First-principles data

crystal; space group; case; functional; theoretical smallest direct gap [eV]
trigonal Cd2IP(11-20) surface; P3m1; t_film = 10.9 Å; HSE06@PBE; 1.748